Formula & Space group & System & Theory & Remark & Result \\
\hline
Ag2CdTiO4 & P-3m1 & Ta substituting for Ti, 1 in 4 & GGA-PBEsol & - & substitution energy 1.97 eV \\
TiVO4 & I-4m2, no. 119 & - & GGA-PBE & doubtful & density of states within about 0.4 eV of the Fermi level 0.449 states/eV per atom; spin polarisation near the Fermi level 91.52 % \\
W3MoS5Te2Se & Pm & - & rev-vdW-DF2 & - & energy of mixing from W3MoS5Se3 and W3MoS5Te3 in the Pm structure 5.259 meV/atom \\
RhIrO4(100) slab & Cmmm, no. 65 & 12.8 Å film & SevenNet-0 (machine-learned potential) & - & surface energy 1.02 J/m2 \\